crystal, space group, case, theory, result
Li2NiMn2AlO8, P21, -, r2SCAN+U, calculated least direct gap 1.21 eV
BeGeW2Te6, P-1, -, r2SCAN+rVV10, formation energy -0.14 eV per atom
AlP3O6F6, R-3, non-spin-polarized, r2SCAN+rVV10, density 2.56 g/cm³; cohesive energy 5.13 eV/atom
Cr5C2Se, P-1, -, DFT-r2SCAN, formation energy -0.02 eV per atom
ScSb3Te6, R-3m, -, r2SCAN+rVV10, volume 32.4 Å³ per atom
Mg2ZrO4, P2/c, -, DFT-r2SCAN, formation energy -3.26 eV per atom
Co2Mn5S8, Cm, -, DFT-HSE06, calculated band gap 1.15 eV
Rh2MnSi, Fm-3m, -, DFT-r2SCAN, volume 13.2 Å³ per atom